DFT results

Within r2SCAN, Au₈YZn₄ (I4/mmm) is found to have a Fermi-level density of states of 0.32 per eV per atom.